Calculations on the aqueous conversion of [Sn(HPO4)(OH)3(H2O)2]⁻ (octahedral, singlet, ligand bound by 1 phosphoryl O, protonated at phosphoryl O) to [Sn(H2PO4)(OH)4(H2O)]⁻ (octahedral, singlet, ligand bound by 1 phosphoryl O, protonated at phosphoryl O ×2) (balanced by liquid water; ligand, in any protonation state: phosphate) with ωB97M-V/SMD//B3LYP-D4 with no outer waters (remark: not checked against measurements) yield a standard free energy change ΔG° at 25 °C of -1.2 kJ mol⁻¹.

Calculations on the aqueous conversion of [Hf(C2O4)2(OH)(H2O)2]⁻ (pentagonal bipyramidal, singlet, ligand bound by 4 carboxyl O) to [Hf(C2O4)2(OH)(H2O)3]⁻ (dodecahedral, singlet, ligand bound by 4 carboxyl O) (balanced by liquid water; ligand, in any protonation state: oxalate) with r2SCAN-D4/SMD//B3LYP-D4 with no outer waters (remark: not checked against measurements) yield a standard free energy change ΔG° at 25 °C of 22.0 kJ mol⁻¹.

With LC-ωPBE-D3(BJ)/SMD//B3LYP-D4 with no outer waters, we obtain for the aqueous conversion of [Hf(C2O4)2(OH)2(H2O)]²⁻ (pentagonal bipyramidal, singlet, ligand bound by 4 carboxyl O) to [Hf(C2O4)2(OH)2(H2O)2]²⁻ (dodecahedral, singlet, ligand bound by 4 carboxyl O) (balanced by liquid water; ligand, in any protonation state: oxalate) (remark: not checked against measurements) a standard free energy change ΔG° at 25 °C of 32.0 kJ mol⁻¹.

Calculations on the aqueous conversion of [Au(C3H2O4)(OH)(H2O)] (square planar, singlet, ligand bound by 2 carboxyl O) to [Au(C3H3O4)(OH)2(H2O)] (square planar, singlet, ligand bound by 1 carboxyl O, protonated at carboxyl O) (balanced by liquid water; ligand, in any protonation state: malonate) with ωB97M-V/SMD//B3LYP-D4 with 12 explicit outer waters and a learned potential's vibrations (remark: not checked against measurements; unsure by about 10 kJ/mol) yield a standard free energy change ΔG° at 25 °C of 4.0 kJ mol⁻¹.

Calculations on the aqueous conversion of [Ru(C10H13N2O8)(H2O)] (octahedral, doublet, ligand bound by 2 amine N and 3 carboxyl O, protonated at carboxyl O) to [Ru(C10H13N2O8)] (octahedral, doublet, ligand bound by 2 amine N and 4 carboxyl O, protonated at carboxyl O) (balanced by liquid water; ligand, in any protonation state: ethylenediaminetetraacetate) with PBE0-D3(BJ)/SMD//B3LYP-D4 with no outer waters (remark: not checked against measurements) yield a standard free energy change ΔG° at 25 °C of 12.6 kJ mol⁻¹.

With r2SCAN-D4/SMD//B3LYP-D4 with no outer waters, we obtain for the aqueous conversion of [La(C2HO4)(H2O)7]²⁺ (capped square antiprismatic, singlet, ligand bound by 2 carboxyl O, protonated at carboxyl O) to [La(C2HO4)(H2O)6]²⁺ (dodecahedral, singlet, ligand bound by 2 carboxyl O, protonated at carboxyl O) (balanced by liquid water; ligand, in any protonation state: oxalate) (remark: not checked against measurements) a standard free energy change ΔG° at 25 °C of 1.4 kJ mol⁻¹.

Calculations on the aqueous conversion of [Sn(C2HO4)(H2O)3]⁺ (roughly square pyramidal, singlet, ligand bound by 2 carboxyl O, protonated at carboxyl O) to [Sn(C2HO4)(H2O)4]⁺ (pentagonal pyramidal, singlet, ligand bound by 2 carboxyl O, protonated at carboxyl O) (balanced by liquid water; ligand, in any protonation state: oxalate) with PBE0-D3(BJ)/SMD//B3LYP-D4 with no outer waters (remark: not checked against measurements) yield a standard free energy change ΔG° at 25 °C of 8.3 kJ mol⁻¹.

Calculations on the aqueous conversion of [Fe(C6H5O7)(OH)(H2O)2]²⁻ (octahedral, quintet, ligand bound by 1 alcohol OH and 2 carboxyl O, protonated at coordinated alcohol O) to [Fe(C6H5O7)(OH)(H2O)]²⁻ (trigonal bipyramidal, quintet, ligand bound by 1 alcohol OH and 2 carboxyl O, protonated at coordinated alcohol O) (balanced by liquid water; ligand, in any protonation state: citrate) with ωB97M-V/SMD//B3LYP-D4 with no outer waters (remark: not checked against measurements) yield a standard free energy change ΔG° at 25 °C of 4.3 kJ mol⁻¹.

With LC-ωPBE-D3(BJ)/SMD//B3LYP-D4 with no outer waters, we obtain for the aqueous conversion of [Co(C2H8N2)3]²⁺ (octahedral, quartet, ligand bound by 6 amine N) to [Co(C2H8N2)3(H2O)]²⁺ (octahedral, quartet, ligand bound by 5 amine N) (balanced by liquid water; ligand, in any protonation state: ethylenediamine) (remark: not checked against measurements) a standard free energy change ΔG° at 25 °C of 37.6 kJ mol⁻¹.

Calculations on the aqueous conversion of [Hg(SO4)2(H2O)4]²⁻ (octahedral, singlet, ligand bound by 2 sulfuryl O) to [Hg(SO4)2(H2O)2]²⁻ (seesaw, singlet, ligand bound by 2 sulfuryl O) (balanced by liquid water; ligand, in any protonation state: sulfate) with LC-ωPBE-D3(BJ)/SMD//B3LYP-D4 with no outer waters (remark: not checked against measurements) yield a standard free energy change ΔG° at 25 °C of -18.0 kJ mol⁻¹.

Calculations on the aqueous conversion of [Pb(C3H4N2)2(H2O)4]²⁺ (distorted pentagonal pyramidal, singlet, ligand bound by 2 ring N, protonated at ring N ×2) to [Pb(C3H4N2)2(H2O)3]²⁺ (square pyramidal, singlet, ligand bound by 2 ring N, protonated at ring N ×2) (balanced by liquid water; ligand, in any protonation state: pyrazole) with LC-ωPBE-D3(BJ)/SMD//B3LYP-D4 with no outer waters (remark: not checked against measurements) yield a standard free energy change ΔG° at 25 °C of -16.6 kJ mol⁻¹.

Calculations on the aqueous conversion of [Ta(C3H4O3)(OH)4]⁻ (distorted octahedral, singlet, ligand bound by 1 alcohol O and 1 carboxyl O) to [TaO(C3H4O3)(OH)2]⁻ (square pyramidal, singlet, ligand bound by 1 alcohol O and 1 carboxyl O) (balanced by liquid water; ligand, in any protonation state: L-lactate) with PBE0-D3(BJ)/SMD//B3LYP-D4 with no outer waters (remark: not checked against measurements) yield a standard free energy change ΔG° at 25 °C of 6.2 kJ mol⁻¹.

With PBE0-D3(BJ)/SMD//B3LYP-D4 with no outer waters, we obtain for the aqueous conversion of [Sn(C6H4O2)2(H2O)2] (distorted octahedral, singlet, ligand bound by 4 phenolic O) to [Sn(C6H4O2)2(H2O)3] (pentagonal bipyramidal, singlet, ligand bound by 4 phenolic O) (balanced by liquid water; ligand, in any protonation state: catecholate) (remark: not checked against measurements) a standard free energy change ΔG° at 25 °C of 29.9 kJ mol⁻¹.

With r2SCAN-D4/SMD//B3LYP-D4 with no outer waters, we obtain for the aqueous conversion of [Ca(C2H3O2)(OH)(H2O)4] (distorted capped octahedral, singlet, ligand bound by 2 carboxyl O) to [Ca(C2H3O2)(OH)(H2O)3] (octahedral, singlet, ligand bound by 2 carboxyl O) (balanced by liquid water; ligand, in any protonation state: acetate) (remark: not checked against measurements) a standard free energy change ΔG° at 25 °C of 2.3 kJ mol⁻¹.

With ωB97M-V/SMD//B3LYP-D4 with no outer waters, we obtain for the aqueous conversion of [RuO(C3H2O4)(H2O)3] (octahedral, triplet, ligand bound by 2 carboxyl O) to [Ru(C3H2O4)(OH)2(H2O)] (trigonal bipyramidal, singlet, ligand bound by 2 carboxyl O) (balanced by liquid water; ligand, in any protonation state: malonate) (remark: not checked against measurements) a standard free energy change ΔG° at 25 °C of 22.0 kJ mol⁻¹.

Calculations on the aqueous conversion of [Ti(C4H5O6)(OH)2(H2O)2]⁺ (octahedral, singlet, ligand bound by 1 alcohol O and 1 alcohol OH, protonated at carboxyl O ×2 and coordinated alcohol O) to [Ti(C4H4O6)(OH)(H2O)3]⁺ (octahedral, singlet, ligand bound by 1 alcohol O and 1 carboxyl O, protonated at alcohol O and carboxyl O) (balanced by liquid water; ligand, in any protonation state: L-tartrate) with ωB97M-V/SMD//B3LYP-D4 with 12 explicit outer waters and a learned potential's vibrations (remark: not checked against measurements; unsure by about 10 kJ/mol) yield a standard free energy change ΔG° at 25 °C of 10.0 kJ mol⁻¹.